Calculated properties

Formula, Symmetry, Case, Method, Remark, Result
Cd2ZnS3, Cc, -, r2SCAN's bands fitted to HSE06's (with spin-orbit coupling), -, "band gap of the bands used, in HSE06 with spin-orbit coupling 2.43 eV"
RhAs, Pnma, (001) surface, r2SCAN meta-GGA, -, surface energy 0.9 J/m²
MnSb2Se4, C2/m, -, r2SCAN+rVV10, -, bulk modulus 29 GPa
Ti4Co7Ge6, Im-3m, -, r2SCAN meta-GGA, -, volume 13 Å³ per atom
Al4B6O15, R3, temperature: 1600, "PET-MAD, by classical dynamics at 300 K", -, linear thermal expansion at 300 K in dynamics under a universal potential 7.9 10⁻⁶/K
Ba3Bi4O12, Im-3m, -, r2SCAN meta-GGA, -, "spin polarisation of the current, negative for the minority spin 0.00 %; lowest plasma frequency of any direction 3.16 eV; highest plasma frequency of any direction 3.16 eV; resistivity times mean free path 44.9 10⁻¹⁶ Ω m²; resistivity times mean free path, along the best axis 44.9 10⁻¹⁶ Ω m²; resistivity times mean free path, along the worst axis 44.9 10⁻¹⁶ Ω m²"
Ti6BN3, P21/m, (20-1) surface, r2SCAN meta-GGA, -, work function 4.3 eV
Lu2(CN2)3 (lutetium carbodiimide), R-3c, -, r2SCAN meta-GGA, -, lattice thermal conductivity along a at 300 K by the Boltzmann equation in r2SCAN 2.75 W/(m K); lattice thermal conductivity along b at 300 K by the Boltzmann equation in r2SCAN 2.75 W/(m K); lattice thermal conductivity along c at 300 K by the Boltzmann equation in r2SCAN 4.68 W/(m K); free path beyond which half of the heat is carried at 300 K by the Boltzmann equation in r2SCAN 17.5 nm; mean lattice thermal conductivity with one isotope of each element at 300 K by the Boltzmann equation in r2SCAN 3.39 W/(m K); share of the heat-carrying phonons' scattering that is by four-phonon collisions at 300 K by the Boltzmann equation in r2SCAN 38.0 %
zinc-blende InAs, F-43m, -, r2SCAN+rVV10, -, magnetic moment 0.0 μB per atom
Pb3SnTe4, Pm-3m, -, r2SCAN+rVV10, -, shear modulus 28 GPa; Young's modulus 70 GPa
Sc4Ir2Pd, I4/mmm, -, r2SCAN meta-GGA, -, magnetic moment 0.0 μB per atom
LiScGe2O6 pyroxene, -, -, r2SCAN meta-GGA, -, volume 12 Å³ per atom
LuNbN2, P63/mmc, -, rev-vdW-DF2, -, formation energy -1.7 eV per atom
Li3TmS3, R-3, -, Boltzmann equation in the hybrid HSE06, -, "share of the lattice thermal conductivity that is tunnelling between modes at 300 K by the Boltzmann equation in HSE06 6.00 %; ratio of the lattice thermal conductivity in HSE06 at 300 K in the best direction to that in the worst 1.13; lattice thermal conductivity in HSE06 at 300 K in the worst direction 3.45 W/(m K); mean width of the phonons, as a share of their frequency, in HSE06 at 300 K 2.0 %; mean lattice thermal conductivity at 300 K by the Boltzmann equation in HSE06 3.74 W/(m K)"
CsDyS2, P6_3/mmc, -, r2SCAN meta-GGA, 4f levels left out, calculated band gap 2.6 eV
TlCaZrF7, Cmcm, -, HSE06 hybrid DFT, -, calculated least direct gap 6.78 eV